{"formula": "InGaZnO4 (amorphous)", "case": "O atom (bonded to 2 In, 1 Ga and 1 Zn; 3.34 Å from the defect) at interstitial H (charge -1; as a hydroxyl; nearest metals Zn at 2.3 Å, Ga at 2.4 Å, Zn at 2.6 Å, Ga at 2.7 Å and Zn at 2.7 Å)", "xc": "r2SCAN meta-GGA", "remark": "not checked against measurements; a learned potential made the glass; the structure isn't a minimum in HSE06; it may ionize in a larger cell; metals trap two of the electrons, and in HSE06 such forms are almost never as stable as charge +1; includes a lasting rearrangement of the glass; without the cell's charged background, about 0.2 eV higher per unit of positive charge; with the core hole its sign may differ", "initial-state chemical shift of the O 1s binding energy from its mean in the defect-free film [eV]": -0.34, "ΔEB(O 1s, initial state) with respect to the same site in the defect-free cell [eV]": -0.01}
{"formula": "a-InZnO (In:Zn = 2:1)", "case": "O atom (bonded to 3 In and 1 Zn; 2.74 Å from the defect) at an O vacancy holding one H (charge -1; as H on metal; the missing O was bonded to 3 In; nearest metals In at 2.0 Å, In at 2.0 Å, In at 2.2 Å, In at 3.3 Å and In at 3.8 Å)", "xc": "r2SCAN meta-GGA", "remark": "not checked against measurements; a learned potential made the glass; the structure isn't a minimum in HSE06; it may ionize in a larger cell; metals trap two of the electrons, and in HSE06 such forms are almost never as stable as charge +1; includes a lasting rearrangement of the glass; without the cell's charged background, about 0.2 eV higher per unit of positive charge; with the core hole its sign may differ", "initial-state chemical shift of the O 1s binding energy from its mean in the defect-free film [eV]": 0.49, "ΔEB(O 1s, initial state) with respect to the same site in the defect-free cell [eV]": 0.07}
{"formula": "amorphous mixed oxide of indium, gallium and zinc in the atomic proportions 1:2:1", "case": "O atom (bonded to 1 In, 1 Ga and 1 Zn; 3.61 Å from the defect) at an O vacancy holding two H (charge 0; as two H on metals; the missing O was bonded to 3 In; nearest metals In at 2.1 Å, In at 2.1 Å, In at 2.1 Å, Ga at 3.2 Å and Zn at 3.7 Å)", "xc": "r2SCAN meta-GGA", "remark": "not checked against measurements; a learned potential made the glass; with the core hole its sign may differ", "initial-state chemical shift of the O 1s binding energy from its mean in the defect-free film [eV]": -0.09, "ΔEB(O 1s, initial state) with respect to the same site in the defect-free cell [eV]": -0.18}
{"formula": "amorphous mixed oxide of indium, gallium and zinc in the atomic proportions 4:2:3", "case": "O atom (bonded to 1 In, 2 Ga and 1 Zn; to 2 In and 2 Ga without the defect; 3.77 Å from the defect) at interstitial H (charge -1; as a hydroxyl; nearest metals Ga at 2.4 Å, Zn at 2.6 Å, Zn at 2.8 Å, In at 2.9 Å and Ga at 3.0 Å)", "xc": "r2SCAN meta-GGA", "remark": "not checked against measurements; a learned potential made the glass; metals trap two of the electrons, and in HSE06 such forms are almost never as stable as charge +1; without the cell's charged background, about 0.2 eV higher per unit of positive charge; with the core hole its sign may differ", "initial-state chemical shift of the O 1s binding energy from its mean in the defect-free film [eV]": -0.05, "ΔEB(O 1s, initial state) with respect to the same site in the defect-free cell [eV]": -0.42}